Sr2Ca6Pd (space group Fm-3m) / DFT (r2SCAN) / ⟨ε2^inter⟩ (800–2500 nm): 26
La3Ni2Ge4 (space group C2/m) / DFT (r2SCAN) / ⟨ε2^inter⟩ (800–2500 nm): 28
Hf2MoCo (space group P4/mmm) / DFT (r2SCAN) / ⟨ε2^inter⟩ (800–2500 nm): 41
Ni2TiSi (space group P63/mmc) / DFT (r2SCAN) / ⟨ε2^inter⟩ (800–2500 nm): 21
La2NiPdN (space group P4/mmm) / DFT (r2SCAN) / ⟨ε2^inter⟩ (800–2500 nm): 16
Y3RuGa3Sn2 (space group P-62m) / DFT (r2SCAN) / ⟨ε2^inter⟩ (800–2500 nm): 22
Pd3AgTe (space group P21/m) / DFT (r2SCAN) / ⟨ε2^inter⟩ (800–2500 nm): 32
Sc6As2Te3Se (space group C2/m) / DFT (r2SCAN) / ⟨ε2^inter⟩ (800–2500 nm): 9.1
La2Rh2Ga (space group Cmce) / DFT (r2SCAN) / ⟨ε2^inter⟩ (800–2500 nm): 32
Ta3Mn4Ga (space group P4/mmm) / DFT (r2SCAN) / ⟨ε2^inter⟩ (800–2500 nm): 31
Ti4ZnN2 (space group Cmcm) / DFT (r2SCAN) / ⟨ε2^inter⟩ (800–2500 nm): 34
TiTaMnFe (space group P4mm) / DFT (r2SCAN) / ⟨ε2^inter⟩ (800–2500 nm): 24